formula	functional	remark	result
amorphous Zr59Si28Ta8Hf5 oxide	r2SCAN with HSE06's shift	a learned potential made the glass	calculated Tauc gap 5.21 eV; refractive index at 633 nm 1.988
amorphous Ge$_{13}$Sb$_{19}$Se$_{40}$Te$_{28}$	r2SCAN with HSE06's shift	a learned potential made the glass; this method failed a lab check: Tauc gap, between like materials	calculated Tauc gap 1.03 eV
amorphous Hf$_{0.53}$Nb$_{0.28}$Si$_{0.19}$O$_{2.14}$	r2SCAN with HSE06's shift	a learned potential made the glass	calculated Tauc gap 4.53 eV; refractive index at 633 nm 2.015
amorphous HfLaSrO$_{x}$N$_{y}$ (Hf:La:Sr = 59:32:9, O:N = 70:30)	r2SCAN with HSE06's shift	a learned potential made the glass	calculated Tauc gap 3.57 eV; refractive index at 633 nm 2.243
amorphous Ge$_{16}$Se$_{32}$Te$_{52}$	r2SCAN with HSE06's shift	a learned potential made the glass; this method failed a lab check: Tauc gap, between like materials	calculated Tauc gap 0.715 eV
amorphous Ge30In29Sn29Zn12 oxide	r2SCAN with HSE06's shift	a learned potential made the glass	calculated Tauc gap 2.55 eV; refractive index at 633 nm 1.986
amorphous Ge$_{24}$Se$_{50}$Te$_{26}$	r2SCAN with HSE06's shift	a learned potential made the glass; this method failed a lab check: Tauc gap, between like materials	calculated Tauc gap 1.26 eV
non-crystalline (ZrO$_2$)$_{0.842}$(SrO)$_{0.105}$(Ta$_2$O$_5$)$_{0.053}$	r2SCAN with HSE06's shift	a learned potential made the glass	calculated Tauc gap 5.01 eV; refractive index at 633 nm 2.143
amorphous As$_{31}$Ge$_{35}$Te$_{34}$	r2SCAN with HSE06's shift	a learned potential made the glass; this method failed a lab check: Tauc gap, between like materials	calculated Tauc gap 0.297 eV
amorphous HfYO$_{x}$N$_{y}$ (Hf:Y = 65:35, O:N = 58:42)	r2SCAN with HSE06's shift	a learned potential made the glass	calculated Tauc gap 3.32 eV; refractive index at 633 nm 2.361
amorphous Al$_{0.58}$Si$_{0.28}$Ca$_{0.14}$O$_{1.57}$	r2SCAN with HSE06's shift	a learned potential made the glass	calculated Tauc gap 5.92 eV; refractive index at 633 nm 1.615
amorphous Al54Hf46 oxynitride with 17% N	r2SCAN with HSE06's shift	a learned potential made the glass	calculated Tauc gap 4.64 eV; refractive index at 633 nm 1.981
amorphous In83Si10W7 oxide	r2SCAN with HSE06's shift	a learned potential made the glass	calculated Tauc gap 2.93 eV; refractive index at 633 nm 2.060
amorphous La$_{0.86}$Sc$_{0.14}$O$_{1.5}$	r2SCAN with HSE06's shift	a learned potential made the glass	calculated Tauc gap 4.88 eV; refractive index at 633 nm 2.096
amorphous Ga$_{19}$Ge$_{27}$S$_{54}$	r2SCAN with HSE06's shift	a learned potential made the glass; this method failed a lab check: Tauc gap, between like materials	calculated Tauc gap 1.44 eV
melt-quenched amorphous Sn<sub>0.53</sub>Ge<sub>0.3</sub>In<sub>0.17</sub>O<sub>1.92</sub>	r2SCAN with HSE06's shift	a learned potential made the glass	calculated Tauc gap 2.52 eV; refractive index at 633 nm 2.007
amorphous Si$_{0.84}$Al$_{0.1}$B$_{0.06}$O$_{1.92}$	r2SCAN with HSE06's shift	a learned potential made the glass	calculated Tauc gap 7.58 eV; refractive index at 633 nm 1.471
amorphous As$_{37}$Sb$_{13}$Se$_{50}$	r2SCAN with HSE06's shift	a learned potential made the glass; this method failed a lab check: Tauc gap, between like materials	calculated Tauc gap 1.35 eV
amorphous Ta$_{0.78}$Hf$_{0.17}$Si$_{0.05}$O$_{2.39}$	r2SCAN with HSE06's shift	a learned potential made the glass	calculated Tauc gap 4.65 eV; refractive index at 633 nm 2.119
amorphous Si$_{0.5}$B$_{0.41}$Zr$_{0.09}$O$_{1.795}$	r2SCAN with HSE06's shift	a learned potential made the glass	calculated Tauc gap 6.69 eV; refractive index at 633 nm 1.525
amorphous SiBO$_{x}$N$_{y}$ (Si:B = 94:6, O:N = 36:64)	r2SCAN with HSE06's shift	a learned potential made the glass	calculated Tauc gap 4.83 eV; refractive index at 633 nm 1.857
amorphous ZrSiO$_{x}$N$_{y}$ (Zr:Si = 67:33, O:N = 78:22)	r2SCAN with HSE06's shift	a learned potential made the glass	calculated Tauc gap 3.98 eV; refractive index at 633 nm 2.122
amorphous As40Te42Se18	r2SCAN with HSE06's shift	a learned potential made the glass; this method failed a lab check: Tauc gap, between like materials	calculated Tauc gap 0.977 eV
amorphous Al54Sr46 oxynitride with 31% N	r2SCAN with HSE06's shift	a learned potential made the glass	calculated Tauc gap 3.49 eV; refractive index at 633 nm 1.883